Formula & Symmetry & Case & Functional & Remark & Result \\
\hline
antipolar orthorhombic (Pbca) HfO2 with Al on 6.25% of the cation sites and compensating vacancies on 1.56% of the O sites, with the dopants filling adjacent cation planes in turn, normal to the polar phase's c axis & - & fully relaxed Hf$_{30}$Al$_2$O$_{63}$ supercell & DFT-PBEsol & not checked against measurements & energy referenced to the polar Pca21 structure -5.0 meV per formula unit \\
AlCl dissociation step on Al-terminated Al$_3$Ti(110) (AlCl(a) → Al(a) + Cl(a)) & - & - & harmonic transition-state theory on optB88-vdW//rev-vdW-DF2 & the same calculation in rev-vdW-DF2 missed its lab check on barriers & log10 k$_f$(200 °C) in s⁻¹ 5.3; log10 k$_f$(300 °C) in s⁻¹ 6.6; log10 k$_f$(400 °C) in s⁻¹ 7.5; lg(k$_{rev}$/s⁻¹) at 300 °C, site-normalised, unit coverages 9.2; log10 of the reactive sticking coefficient at 300 °C 0.0 \\
Ag_6 on clean β-Mo$_2$N(001) & - & minimum-energy configuration found, non-reacted with the surface & r2SCAN+rVV10 & this method missed its lab check; the slab's magnetism may be an artefact & per-atom dissociation energy of the supported cluster into isolated adatoms 0.11 eV; energy to remove one atom from the cluster as an isolated adatom -0.31 eV; formation energy per metal atom (reference: bulk metal) 0.23 eV; E$_b$ = (E$_{slab}$ + n E$_{atom}$ − E$_{cluster}$/slab)/n 2.94 eV; ΔE of fission into supported clusters of size 3 and 3 0.84 eV \\
the aqueous conversion of [Ni(C3H5O3)(H2O)4]⁺ (octahedral, triplet, ligand bound by 1 alcohol OH and 1 carboxyl O, protonated at coordinated alcohol O) to [Ni(C3H5O3)(H2O)5]⁺ (octahedral, triplet, ligand bound by 1 carboxyl O, protonated at alcohol O) & - & balanced by liquid water; ligand, in any protonation state: L-lactate & r2SCAN-D4/SMD//B3LYP-D4 with no outer waters & not checked against measurements & ΔG⦵ at 25 °C 4.0 kJ/mol \\
clean Mo(110) & - & surface Mo atom (bonded to H and 10 Mo, and to 3 C of the adsorbate; 0.2 Å above the adsorbate-free surface's top heavy atom) beside reacted Mo(C6H6)2 (split into C12H11Mo (on Mo) and H (on Mo)), areal coverage of 0.89 per square nanometer & PBEsol ΔSCF on r2SCAN+rVV10 geometries & its lab check passed, but had no case like this; other products may be lower & Mo 3d5/2 core-level binding energy (CLBE, Fermi-level reference, aligned to one measured peak) 227.93 eV; E$_B$(Mo 3d5/2) − E$_B$(substrate Mo 3d5/2) 0.03 eV \\
gas-phase reaction GeCl$_4$ + CH$_3$OH → GeCl$_3$OCH$_3$ + HCl & - & - & ωB97X-D3(BJ) & - & Ge-O bond length in the first product (bond formed by the reaction) 1.74 angstrom; MBO of the newly formed Ge–O bond in product 1 1.12; Hirshfeld atomic charge of germanium in product 1 0.48 e; r(H–Cl) for the bond formed in the second product 1.28 angstrom; second-product Mayer bond order for the newly created H–Cl bond 0.99 \\
a-Al$_2$O$_3$ with a surface OH coverage of 7.2 per nm² & - & MoO2Cl2 adsorbed on a full inhibitor layer of butanoic acid (bound by nPrCOOH + OH* → C4H7O2* + H2O; 4.5 per nm²), slab cell with a surface area of 1.11 nm² & optB88-vdW//r2SCAN+rVV10 & not checked against measurements; one patch of a glass that a learned potential made; the slab has a lower form & adsorption energy of the intact molecule, negative when bound -0.60 eV \\
oxygen vacancy near the a-HfO$_2$/a-In$_3$GaZn$_2$O$_8$ interface & - & interface 1, depth 1.7 Å into a-In$_3$GaZn$_2$O$_8$, CN(Ga) = 1, CN(In) = 2, CN(Zn) = 1 & DFT-r2SCAN & one site in one model; a nearby site is lower; a lower state of another sort isn't counted; a lower structure may be missing; the same calculation in HSE06 missed its lab check & effective U for charge state +1 -0.69 eV \\
a free-standing (100) film of 6 cation layers cut from monoclinic (P21/c) ZrO2 & - & with 1 HCl taken up on each face per 28 Å² cell & r2SCAN+rVV10 & not checked against measurements & E$_{surf}$ (mean of both faces, relative to the crystal and free HCl at 0 K) 0.75 J/m2; E$_{rel}$ w.r.t. monoclinic P21/c bulk and HCl(g) at 0 K 216.7 meV per cation; reaction energy per HCl taken up by the bare film (negative if exothermic) -2.072 eV \\
clean Ru(0001) & - & Cl atom (in Cl2MoO; bonded to Mo) of the adsorbed product of the step MoO2Cl2 → MoOCl2* + O*, areal coverage of 0.99 per square nanometer & RPBE ΔSCF on r2SCAN+rVV10 geometries & its lab check passed, but had no case like this; the product may have lower forms & Cl 2p3/2 core-level binding energy (CLBE, Fermi-level reference, aligned to one measured peak) 198.11 eV \\
the gas-phase dissociation AlHEt2⁻ → AlEt2⁻ + H & - & - & ωB97M-V//ωB97X-D3(BJ) & not checked against measurements; the ion is at best metastable & D(0 K) 2.63 eV \\
Ag & Fm$\bar{3}$m & unsupported Ø 0.46 nm nanowire with [100] axial orientation, made, 4 atoms/cell & PBEsol on rescaled r2SCAN geometries & - & DOS at E$_F$ 0.600 states/(eV atom) \\
VF4 & P21/c & - & rev-vdW-DF2 & not checked against measurements; has imaginary modes; open d shells are described poorly without a U & Gibbs formation energy at 200 °C under 1 bar F$_2$, from solid V, harmonic phonons -2.558 eV/atom; Gibbs formation energy at 300 °C under 1 bar F$_2$, from solid V, harmonic phonons -2.495 eV/atom; Gibbs formation energy at 400 °C under 1 bar F$_2$, from solid V, harmonic phonons -2.432 eV/atom \\
the reaction H2* + F* → HF* + H* on Ir(111) precovered with 7.8 F per nm² & - & 1.03 nm² cell & RPBE//rev-vdW-DF2 & it binds differently on the clean surface; the clean surface's value is doubtful & transition-state energy relative to that on the clean surface, both referenced to the gas phase -0.15 eV \\
amorphous In-Zn mixed oxide with a molar In-to-Zn ratio of 1:5 & - & In atom (bonded to 5 O; to 6 O without the defect; 2.51 Å from the defect) (the lower in coupling of 2 such) at an O vacancy (charge +2; the missing O was bonded to 3 In and 2 Zn; nearest metals In at 2.5 Å, In at 2.5 Å, Zn at 2.5 Å, In at 2.6 Å and Zn at 2.7 Å) & HSE06 on r2SCAN geometries & such values missed their lab check, which had only other elements; a learned potential made the glass & C_Q (e²qQ/h) of ¹¹⁵In 112 MHz \\
amorphous In-Ga mixed oxide with a molar In-to-Ga ratio of 2:1 & - & O atom (bonded to 4 In at 2.08 to 2.42 Å), quenched structure 1, no defects & r2SCAN with semicore states & such values missed their lab check; a learned potential made the glass & C_Q(¹⁷O) 2.92 MHz \\